Simulation summary

* AlBN2 (space group R3m), -0.8% biaxial strain in the (0001) plane: PBEsol on HSE06 bands + SOC electron mobility averaged over all directions at 300 K 292.6 cm² V⁻¹ s⁻¹, μn (∥ strain plane, avg., 300 K) 237.0 cm² V⁻¹ s⁻¹, electron drift mobility at 300 K, perpendicular to the strain plane 403.8 cm² V⁻¹ s⁻¹, p-type carrier mobility at 300 K (orientational average) 40.44 cm² V⁻¹ s⁻¹, hole mobility at 300 K averaged over directions in the strained plane 55.18 cm² V⁻¹ s⁻¹, hole drift mobility perpendicular to the plane of strain (T = 300 K) 10.95 cm² V⁻¹ s⁻¹